DFT results

Task: estimate the r2SCAN+rVV10 result for the RuO2/o-Hf0.5Zr0.5O2/RuO2 stack in short circuit ((001)-oriented Pca2_1 film, O-terminated (100) electrodes) (8 cation planes thick, ordered alloy, rutile RuO2 strained to fit the film, abrupt single-domain model, polarization counted from cubic fluorite, with 1/2 N added for each outermost cation at its top interface, polarized toward the top interface, at the interface that the polarization points toward) (remark: not checked against measurements; the film reconstructed here).
Answer: surface density of contacts between the film's N and the electrode's Ru 2.5 per nm², shortest N(film)–Ru(electrode) distance 1.64 Å, mean interfacial bond length between film N and electrode Ru 1.73 Å, surface density of contacts between the film's O and the electrode's Ru 5.0 per nm², shortest O(film)–Ru(electrode) distance 1.88 Å and mean interfacial bond length between film O and electrode Ru 2.00 Å